With r2SCAN, we obtain for triclinic ZrAs$_{2}$O$_{7}$ (#2) a net magnetization of 0.00 μB/atom.

With LAK, we obtain for monoclinic Mg$_{23}$Ca$_{24}$Ba$_{24}$Si$_{3}$P$_{46}$ (#8) a net magnetization of 0.00 μB/atom.

With r2SCANh, we obtain for Ag24As7PS32 (Cm) a net magnetization of 0.00 μB/atom.

Calculations on triclinic AuGd$_{3}$O$_{6}$ (#2) with r2SCAN yield a net magnetization of 0.00 μB/atom.

Calculations on cubic Ni$_{2}$Mg (#227) with r2SCAN yield a net magnetization of 0.19 μB/atom.

With r2SCAN+rVV10, we obtain for tetragonal AlCsSb$_{4}$Si$_{2}$Se$_{12}$ (#112) a net magnetization of 0.00 μB/atom.

With r2SCAN, we obtain for ZrCu4Zn (F-43m) a net magnetization of 0.00 μB/atom.

Calculations on orthorhombic Lu$_{2}$BaS$_{4}$ (#62) with r2SCAN yield a net magnetization of 0.00 μB/atom.

Calculations on cubic Hg$_{3}$Ni$_{2}$Ti (#227) with r2SCAN yield a net magnetization of 0.00 μB/atom.

Calculations on orthorhombic ordered Cs$_{1.75}$Li$_{0.25}$PtBr$_{2}$Cl$_{4}$ (#35) with r2SCAN yield a net magnetization of 0.00 μB/atom.

With r2SCAN, we obtain for orthorhombic RhHf (#51) a net magnetization of 0.00 μB/atom.

With r2SCAN, we obtain for trigonal Al$_{7}$Co$_{8}$ (#164) (remark: the magnetic order is undecided) a net magnetization of 0.24 μB/atom.